Calculated properties

* GaAsS3Se (space group P1): r²SCAN+D3(BJ) (remark: doubtful: it includes the strain energy of another functional's geometry) ΔH_f -0.38 eV/atom
* ScBiSe (space group I4/mmm): hybrid DFT (HSE06) ΔH_f -1.00 eV/atom
* Li3SbSe4 (space group P-43m): hybrid DFT (HSE06) ΔH_f -0.84 eV/atom
* Ti2MoGa (space group Fm-3m): hybrid DFT (HSE06) (remark: doubtful: it includes the strain energy of another functional's geometry) ΔH_f -0.39 eV/atom
* Pt4Cd (space group R-3m): hybrid DFT (HSE06) ΔH_f -0.11 eV/atom
* Ca3Hf2ZrSb6 (space group Cm): hybrid DFT (HSE06) ΔH_f -0.84 eV/atom
* Ba3SrTaNbSe9 (space group P3m1): SCAN (remark: doubtful: it includes the strain energy of another functional's geometry) ΔH_f -1.51 eV/atom
* ZnScSe2 (space group P4/mmm): RPA@r²SCAN (remark: doubtful: it includes the strain energy of another functional's geometry) ΔH_f -1.19 eV/atom
* LiZnNO4 (space group I-4): hybrid DFT (HSE06) ΔH_f -0.91 eV/atom
* In3Ga2AlSb6 (space group P-4m2): DFT-LDA ΔH_f -0.08 eV/atom
* BaPbSnO4 (space group Cmcm): SevenNet-0 (machine-learned potential) ΔH_f -1.84 eV/atom
* AgHg2AlSe3S (space group Cm): r²SCAN+rVV10 ΔH_f -0.50 eV/atom
* PbGeSi8 (space group R3m): PET-MAD-S 1.6 (machine-learned potential) ΔH_f 0.15 eV/atom
* alpha-Ga2O3 (space group R-3c): PBEsol+D3(BJ) (remark: doubtful: it includes the strain energy of another functional's geometry) ΔH_f -1.98 eV/atom [lab value: Ga2O3 (C2/m): formation enthalpy -1105 kJ/mol]
* RhCu2Al (space group P4mm): optB88-vdW ΔH_f -0.38 eV/atom
* MgThI2Br4 (space group C2/m): BEEF-vdW ΔH_f -1.69 eV/atom